| compound | symmetry | case | theory | remark | γ_surf [J m-2] |
|---|---|---|---|---|---|
| tetragonal AgCu15InB15S32 (1 0 1) | P-4 | - | r2SCAN | - | 0.38 |
| orthorhombic GeMoO4 (2 0 1) | Cmmm | - | r2SCAN+U | - | 1.38 |
| orthorhombic Mg2ZnTe3 (1 1 0) | Cmc21 | - | r2SCAN | - | 0.30 |
| CsGa(NH2)F3 | P212121 | (001) surface | r2SCAN | - | 0.14 |
| cubic K2Pd6Si (1 1 1) | Fm-3m | - | r2SCAN | - | 0.72 |
| trigonal Na6SeS5 (11-20) | P31m | - | r2SCAN+rVV10 | - | 0.40 |
| Ti3Fe9Al4 | P4/mmm | (201) surface | r2SCAN | - | 2.20 |
| triclinic Cu3Ta2O8 (0 0 1) | P-1 | - | PBEsol | - | 0.68 |
| rhombohedral Hf4Zr8C8S5 (0001) | R3m | - | r2SCAN | - | 0.05 |
| tetragonal BaSr3Te2Se2 (1 1 2) | P4/nmm | - | r2SCAN+rVV10 | - | 0.53 |
| osbornite (TiN) | - | (1 0 0) surface plane | PBEsol | - | 1.53 |
| orthorhombic YAcO3 (1 1 0) | Pnma | - | r2SCAN | - | 1.34 |
| 2H-AuAlO2 (10-11) | P63/mmc | - | r2SCAN+rVV10 | may be polar | 1.63 |
| nickeline (NiAs) | P63/mmc | (10-11) surface plane, spin polarization neglected | PBEsol | - | 0.98 |
| orthorhombic In2GaN3 (1 1 0) | Pna21 | - | r2SCAN | - | 1.60 |
| orthorhombic AgCr2F7 (1 0 1) | Imma | - | r2SCAN | - | 0.82 |
| cubic LaPd2Pb (2 1 0) | Fm-3m | - | r2SCAN | - | 0.83 |
| trigonal SF6 (02-21) | P-3m1 | - | r2SCAN+rVV10 | - | 0.12 |
| rhombohedral ZrWC2 (10-14) | R-3m | - | r2SCAN | - | 1.45 |
| RhPt2 | Cmcm | (010) surface | r2SCAN+rVV10 | - | 2.57 |
| monoclinic Sc5ZrN4 (1 0 0) | C2/m | - | r2SCAN | - | 1.22 |
| monoclinic MnCoSi2 (0 1 0) | P21 | - | r2SCAN | - | 1.92 |
| monoclinic ScInAl2O6 (1 0 0) | P21/m | - | r2SCAN | - | 0.57 |
| tetragonal Cd29In2Se24S8 (1 1 0) | P-42m | - | r2SCAN+rVV10 | may be polar | 0.55 |
| Ti16Ru15Sb | Fm-3m | (331) surface | r2SCAN | - | 2.61 |
| cubic LaRhGe3 (2 1 0) | Pm-3n | - | r2SCAN | - | 0.93 |
| cubic CaPt3Ti4O12 (3 2 1) | Im-3 | - | r2SCAN | may be polar | 1.20 |
| monoclinic Sr29Ac2O32 (1 1 -1) | C2/m | - | r2SCAN | may be polar | 0.97 |
| cubic Ni4CuGa3 (2 1 1) | Im-3m | spin polarization neglected | r2SCAN | - | 1.67 |
| ZnAlSbSe | R3m | (01-18) surface | r2SCAN+rVV10 | - | 0.62 |
| tetragonal TiPdPt2 (1 1 1) | P4/mmm | - | r2SCAN | - | 1.83 |
| orthorhombic Rb2BrClF8 (1 1 0) | Immm | - | r2SCAN | - | 0.19 |